PBE0-D3(BJ)//ωB97X-D3(BJ) gives the silyl-transfer reaction HfI4 + SiH2Cl2 → Hf(SiHCl2)I3 + HI in the gas phase (remark: not checked against measurements; an atom bridges the metal and another atom in the product) a ΔHr(T = 298 K) of 170.6 kJ mol⁻¹.
DFT-r2SCAN gives polar orthorhombic (Pca21) Hf0.5Zr0.5O2 with La on 6.25% of the cation sites, compensating vacancies on 1.56% of the O sites and uncompensated vacancies on 1.56% of the O sites (stress-free, one quasi-random Hf15Zr15La2O62 cell, uniform polarization reversal through the tetragonal structure) (remark: not checked against measurements; an electronic state is unsure) an E_reversed − E_initial (dopants fixed in place) of 48.7 meV per formula unit.
DFT-HSE06 gives polar orthorhombic Hf0.25Zr0.75O2 (space group 29) with cation-site Ga at 12.5% and compensating O vacancies on 3.12% of the O sublattice (cell and ions relaxed to zero stress, single Zr21Hf7Ga4O62 SQS cell) (remark: not checked against measurements; the polar phase is strongly distorted) an average high-frequency dielectric constant ε∞ of 4.46.
r2SCAN with half a core hole gives an O atom (neighbours Zn at 1.89 Å (which has 4 O), In at 2.19 Å (6 O), In at 2.21 Å (5 O), In at 2.27 Å (5 O); 3.0 Å from the defect) at an O vacancy (charge 0; the missing O was bonded to 3 In and 1 Zn; nearest metals In at 2.0 Å, In at 2.1 Å, Zn at 2.5 Å, In at 2.7 Å and Zn at 2.9 Å) in amorphous In-Ga-Zn oxide (In:Ga:Zn = 3:1:1) (1 eV broadening, energy scale calibrated to ZnO's measured peak) (remark: not checked against measurements; a learned potential made the glass; it may ionize in a larger cell) an O K-edge XAS peak cross-section (1st of 2 peaks) of 0.95 Mb and an O K-edge XAS peak cross-section (peak 2 of 2) of 1.02 Mb.
r2SCAN + T-matrix and Boltzmann transport predicts that Ga-site W (W_Ga) in monoclinic Ga2O3 (octahedral Ga site, charge state +2, 1 unpaired electron, no phonon–free-carrier scattering, 1×10²⁰ cm⁻³) (remark: this method missed its lab check on dopants that give free carriers; the defect's scattering is probably a little low; leaves out scattering by the defect's spin or reorientation) has an average inverse phonon lifetime due to defects at 1.5 THz of 4.6 ns⁻¹, an average inverse phonon lifetime due to defects at 2 THz of 40 ns⁻¹, an average inverse phonon lifetime due to defects at 3 THz of 110 ns⁻¹, an average inverse phonon lifetime due to defects at 4 THz of 90 ns⁻¹ and an average inverse phonon lifetime due to defects at 6 THz of 77 ns⁻¹.
r2SCAN+rVV10 predicts that the reaction Si-O + H2 → Si-H + H-O of one molecule with one Si-O bond in amorphous phase of Zn2SiO4 (at one 1.68 Å bond picked as typical, with the attacked Si bonded to 4 O, and the leaving O to 1 Si and 3 Zn at angles of 87°, 108° and 108° to the bond, with the molecule beside it, before it reacts) (remark: a learned potential made the glass) has an internuclear distance r between the attacked silicon and the leaving oxygen of 1.67 Å, a Si(attacked)–H(attacking, from the molecule) distance of 3.50 Å, a H(attacking)–H(transferred) distance of 0.76 Å and an internuclear distance r from the migrating H to the leaving-group O of 2.49 Å.
DFT-r2SCAN gives Al-site K (K_Al) in Al1 Os1 (space group Pm-3m, no. 221) (chemical potentials bounded by the elemental phases or spontaneous vacancy formation, competing compounds not considered) (remark: not checked against measurements) a dissolution energy of K from bulk K (Os-rich) of 8.00 eV and a dissolution energy of K from bulk K (Al-rich) of 8.89 eV.
binary-encounter-Bethe (BEB) theory on Hartree-Fock orbitals with an ωB97M-V threshold gives gaseous Zr(vinyl)(NMe2)3 (name: tris(dimethylamido)(vinyl)zirconium) (remark: not checked against measurements) an electron-impact ionisation rate coefficient for Maxwellian electrons at kT = 2 eV of 1.4e-15 m³/s, an electron-impact ionisation rate coefficient for Maxwellian electrons at kT = 3 eV of 8.8e-15 m³/s, an electron-impact ionisation rate coefficient for Maxwellian electrons at kT = 5 eV of 4.9e-14 m³/s and an electron-impact ionisation rate coefficient for Maxwellian electrons at kT = 10 eV of 2.3e-13 m³/s.